DFT results

amorphous InGaZnO4 (cooled at 3 K/ps), 11 non-hydroxyl O atoms (those within 4 Å of the defect) at interstitial H (charge -1; as a hydroxyl; nearest metals Ga at 2.4 Å, Ga at 2.4 Å, In at 2.6 Å, In at 2.7 Å and In at 2.9 Å) by r2SCAN (remark: not checked against measurements; a learned potential made the glass; metals trap two of the electrons, and in HSE06 such forms are almost never as stable as charge +1; without the cell's charged background, about 0.2 eV higher per unit of positive charge) -> mean initial-state O 1s binding-energy shift (relative to the same atoms without the defect) -0.15 eV
amorphous Al2O3 on amorphous InGa3Zn2O8, model's 2 O atoms bonded to two Zn and one In in the amorphous InGa3Zn2O8 in a stack by PBEsol on HSE06 geometries (remark: atoms' shifts narrowly missed their lab check; one small model of the interface) -> mean initial-state O 1s binding-energy shift (relative to the mean line inside the amorphous InGa3Zn2O8) -0.64 eV, lowest initial-state O 1s binding-energy shift (relative to the mean line inside the amorphous InGa3Zn2O8) -0.88 eV, highest initial-state O 1s binding-energy shift (relative to the mean line inside the amorphous InGa3Zn2O8) -0.41 eV
amorphous In-Ga-Zn-O (In:Ga:Zn = 4:2:3), 10 O atoms (those within 4 Å of the defect) at an O vacancy (charge +2; the missing O was bonded to 1 In, 1 Ga and 1 Zn; nearest metals Zn at 2.2 Å, In at 2.2 Å, Ga at 2.3 Å, Zn at 3.3 Å and In at 3.4 Å) by r2SCAN (remark: not checked against measurements; a learned potential made the glass; without the cell's charged background, about 0.2 eV higher per unit of positive charge) -> mean initial-state O 1s binding-energy shift (relative to the same atoms without the defect) -0.04 eV
amorphous In-Ga-Zn-O (In:Ga:Zn = 2:1:1), 13 O atoms (those within 4 Å of the defect) at interstitial H (charge -1; as H on metal; nearest metals In at 1.8 Å, Ga at 2.6 Å, Zn at 2.7 Å, Zn at 2.7 Å and In at 2.7 Å) by r2SCAN (remark: not checked against measurements; a learned potential made the glass; usually not the lowest form at this charge; includes a lasting rearrangement of the glass; without the cell's charged background, about 0.2 eV higher per unit of positive charge) -> mean initial-state O 1s binding-energy shift (relative to the same atoms without the defect) -0.18 eV
amorphous In-Ga-Zn-O (In:Ga:Zn = 5:1:3), 13 O atoms (those within 4 Å of the defect) at interstitial H (charge -1; as H on metal; nearest metals Zn at 1.7 Å, In at 1.9 Å, In at 2.9 Å, Zn at 3.1 Å and In at 3.5 Å) by r2SCAN (remark: not checked against measurements; a learned potential made the glass; usually not the lowest form at this charge; includes a lasting rearrangement of the glass; without the cell's charged background, about 0.2 eV higher per unit of positive charge) -> mean initial-state O 1s binding-energy shift (relative to the same atoms without the defect) 0.05 eV
a-Ga-Zn-O (cation ratio Ga:Zn = 1:1), 90 O atoms, melt-quench model no. 2, without defects by r2SCAN (remark: not checked against measurements; a learned potential made the glass) -> mean initial-state O 1s binding-energy shift (of the 29 bonded to 2 Ga and 1 Zn, relative to the mean of all) -0.03 eV, mean initial-state O 1s binding-energy shift (of the 11 bonded to 2 Ga and 2 Zn, relative to the mean of all) 0.35 eV, mean initial-state O 1s binding-energy shift (of the 11 bonded to 3 Ga, relative to the mean of all) 0.29 eV, mean initial-state O 1s binding-energy shift (of the 18 bonded to 1 Ga and 2 Zn, relative to the mean of all) -0.39 eV, mean initial-state O 1s binding-energy shift (of the 12 bonded to 1 Ga and 3 Zn, relative to the mean of all) 0.08 eV, mean initial-state O 1s binding-energy shift (of the 5 bonded to 4 Zn, relative to the mean of all) -0.07 eV
amorphous In-Ga-Zn-O (In:Ga:Zn = 3:1:2), 12 O atoms (those within 4 Å of the defect) at an O vacancy (charge 0; the missing O was bonded to 4 In; nearest metals In at 1.7 Å, In at 2.1 Å, In at 2.2 Å, In at 2.4 Å and Ga at 3.4 Å) by r2SCAN (remark: not checked against measurements; a learned potential made the glass; includes a lasting rearrangement of the glass) -> mean initial-state O 1s binding-energy shift (relative to the same atoms without the defect) -0.14 eV
HfO2/In-terminated InP(001), model's 19 O atoms bonded to four Hf in the amorphous HfO2 in a stack by PBEsol on HSE06 geometries (remark: atoms' shifts narrowly missed their lab check; one small model of the interface) -> mean initial-state O 1s binding-energy shift (relative to the mean line inside the amorphous HfO2) 0.25 eV, lowest initial-state O 1s binding-energy shift (relative to the mean line inside the amorphous HfO2) -0.46 eV, highest initial-state O 1s binding-energy shift (relative to the mean line inside the amorphous HfO2) 0.68 eV
a-Ga-Zn-O (cation ratio Ga:Zn = 5:1), 14 O atoms (those within 4 Å of the defect) at an O vacancy holding one H (charge -1; as H on metal; the missing O was bonded to 3 Ga; nearest metals Ga at 1.5 Å, Ga at 1.7 Å, Ga at 1.9 Å, Ga at 3.3 Å and Ga at 3.5 Å) by r2SCAN (remark: not checked against measurements; a learned potential made the glass; metals trap two of the electrons, and in HSE06 such forms are almost never as stable as charge +1; without the cell's charged background, about 0.2 eV higher per unit of positive charge) -> mean initial-state O 1s binding-energy shift (relative to the same atoms without the defect) -0.21 eV
amorphous In-Ga-Zn-O (In:Ga:Zn = 1:2:1), 12 O atoms (those within 4 Å of the defect) at interstitial H (charge -1; as H on metal; nearest metals Zn at 1.8 Å, In at 1.9 Å, Zn at 2.8 Å, Ga at 3.0 Å and Zn at 3.2 Å) by r2SCAN (remark: not checked against measurements; a learned potential made the glass; usually not the lowest form at this charge; includes a lasting rearrangement of the glass; without the cell's charged background, about 0.2 eV higher per unit of positive charge) -> mean initial-state O 1s binding-energy shift (relative to the same atoms without the defect) -0.13 eV
amorphous In-Ga-Zn-O (In:Ga:Zn = 2:3:1), 12 O atoms (those within 4 Å of the defect) at an O vacancy (charge +2; the missing O was bonded to 2 Ga and 1 Zn; nearest metals Zn at 1.6 Å, Ga at 2.4 Å, Ga at 2.7 Å, Zn at 3.5 Å and Ga at 3.5 Å) by r2SCAN (remark: not checked against measurements; a learned potential made the glass; without the cell's charged background, about 0.2 eV higher per unit of positive charge) -> mean initial-state O 1s binding-energy shift (relative to the same atoms without the defect) 0.05 eV
amorphous In-Ga-Zn-O (In:Ga:Zn = 1:1:4), 12 O atoms (those within 4 Å of the defect) at an O vacancy (charge 0; the missing O was bonded to 1 In, 1 Ga and 1 Zn; nearest metals Ga at 1.4 Å, Zn at 1.5 Å, In at 2.8 Å, Ga at 3.3 Å and Zn at 3.5 Å) by r2SCAN (remark: not checked against measurements; a learned potential made the glass) -> mean initial-state O 1s binding-energy shift (relative to the same atoms without the defect) -0.09 eV